Calculated properties

crystal, symmetry, case, functional, remark, result
perovskite CaZrO3, -, "(001) film at +1% biaxial strain, space group P21/m, pseudocubic axes a ≤ b, single domain at 0 K and fixed strain", r²SCAN+rVV10 with PBEsol's Born charges and ε∞, not checked against measurements, permittivity between fields of ±1 MV/cm (normal to the film) 27.7; polarization induced by 1 MV/cm (normal to the film) 2.36 μC/cm²; energy density stored at 1 MV/cm (normal to the film) 1.18 J/cm³
clean (100) surface of TiN, -, "tetrakis(dimethylamido)hafnium adsorbed on a full inhibitor layer of trimethoxy(propyl)silane (bound by Si(nPr)(OMe)3 → SiC5H13O2* + CH3O*; 1.7 per nm²), surface cell area 1.78 nm²", r²SCAN+rVV10, its electronic state is in doubt, shortest distance from the molecule's H to an inhibitor's H 2.07 Å; height of the precursor's Hf above the undisturbed layer's top heavy atom 2.3 Å; net Bader charge of the adsorbed molecule 0.01 e
magnesia, Fm-3m, Pd interstitial defect (Pd_i), r²SCAN with HSE06 band edges, a lower state may be missing; less sure for a partly filled d or f shell; an unsure finite-size correction; the host's gap may be too narrow, transition level above valence band (+3/+2) 0.51 eV; transition level below conduction band (+3/+2) 6.03 eV
normal As-As bond close to the interface between Al2O3 and the As-terminated In0.5Ga0.5As(001) surface, -, "1.2 Å into the In0.5Ga0.5As from interface 1, the upper As-terminated (001) face of In0.5Ga0.5As against Al2O3, total charge +1, reaction: among the atoms of As-H-As, a step that breaks As-As and As-H and forms As-As, O-H and Al-O", HISS + transition-state theory with a kT/h prefactor, "one path at one site in one model; a more direct path may be much lower; more than one step, with one saddle converged; the products have a lower arrangement; not checked against measurements", log10 of the zero-point-corrected reverse rate per second (at 125 °C) 9.7; log10 of the zero-point-corrected reverse rate per second (at 400 °C) 11.3
amorphous indium gallium zinc oxide with an atomic ratio of In:Ga:Zn = 1:3:2, -, "O atom (neighbours Zn at 1.90 Å (which has 3 O), Zn at 1.98 Å (4 O), Zn at 1.98 Å (4 O), Zn at 2.07 Å (4 O); 2.48 Å from the defect) at an O vacancy holding one H (charge +1; as H on metal; the missing O was bonded to 1 In, 1 Ga and 2 Zn; nearest metals Ga at 1.7 Å, Zn at 2.1 Å, Zn at 2.3 Å, In at 2.8 Å and Ga at 3.5 Å)", LAK on r²SCAN geometries, such values missed their lab check; a learned potential made the glass, quadrupole coupling C_Q of ¹⁷O 2.94 MHz; field-gradient asymmetry η 0.40
a-Si3N4 with 4.3 NH2/nm² and 4.3 NH/nm², -, "reaction [C5H7O2]* + HfCp2Cl2 → Cl* + [C5H7O2]Hf(C5H5)2Cl (HfCp2Cl2 = dichlorobis(cyclopentadienyl)hafnium) at a full inhibitor layer of acetylacetone (enol) (bound by Hacac + NH2* → C5H7O2* + NH3; 3.4 per nm²), less one molecule per cell,, surface cell area 1.16 nm²", r²SCAN+rVV10, not checked against measurements; its edge-sharing tetrahedra may be unusually reactive; one patch of a glass that a learned potential made; the slab has a lower form, reaction energy (from the separated reactants to the separated products) 0.86 eV
"H2O adsorbed on bare Si0.5Ge0.5(100), with buckled dimers (p(2×2))", -, "coverage 0.82 per nm², intact", HSE06-D3//r²SCAN+rVV10, the same calculation in r2SCAN+rVV10 missed its lab check; one random arrangement of the alloy, adsorption energy (negative if bound) -0.82 eV
BCl3 on amorphous SiO2 with fluorine at 4.1 per nm², -, "coverage 0.69 per nm², reacted: split into BCl2 (on O) and Cl (on Si), 1 B-Cl bond opened", r²SCAN+rVV10, "not checked against measurements; one small patch, and a learned potential made the glass; the surface is metastable, as it has a lower form; other products may be lower", reactive adsorption energy from the gas (negative if exothermic) -1.30 eV